Simulation summary

We ran HSE06 hybrid DFT on Ag3AlGa2S6 (space group No. 157) and found that its ρ is 5.025 g/cm^3, its mean distance to the closest neighbouring atom is 2.423 Å, its a is 6.163 Å, its unit cell dimension c is 6.856 Å, its average distance from Al to its 6 nearest neighbors is 2.426 Å and its average distance from Ga to its 6 nearest neighbors is 2.463 Å.
When AgScZr2 (space group No. 25) is calculated with r2SCAN meta-GGA, the ρ is 6.402 g/cm^3, the mean distance to the closest neighbouring atom is 3.028 Å, the a is 3.231 Å, the b-axis length is 3.235 Å, the unit cell dimension c is 8.321 Å and the average Ag-site bond length (12 nearest neighbors) is 3.076 Å.